Calculated properties

reaction Ru(PhEt)(chd)* → Ru(cyclo[C(CHCH3)CHCHCHCHCH])(chd)* + H* on Ru(0001) precovered with 1.3 PhEt per nm², 1.59 nm² cell, PhEt: ethylbenzene, chd: 1,3-cyclohexadiene by r2SCAN+rVV10//rev-vdW-DF2 (remark: the same calculation in rev-vdW-DF2 missed its lab check on clean surfaces' barriers; any barrier to entering the layer is left out) => apparent activation energy relative to the gas-phase reactant -1.28 eV
bond-breaking step MoCl$_4$* → MoCl$_3$* + Cl* on chlorine-precovered molybdenum (110), 8.0 Cl nm⁻², in-plane cell area 1.12 nm² by RPBE//rev-vdW-DF2 (remark: the barrier may be far too high, as the path may not begin at the reactant's lowest pose; any barrier to entering the layer is left out) => apparent activation energy relative to the gas-phase reactant 2.72 eV